Computed values

compound & space group & case & functional & total energy per atom referenced to zero strain [meV per atom] \\
\hline
Mo3WO12 & Cm & +2.4% biaxial strain in the (001) plane & PBEsol & 5.499 \\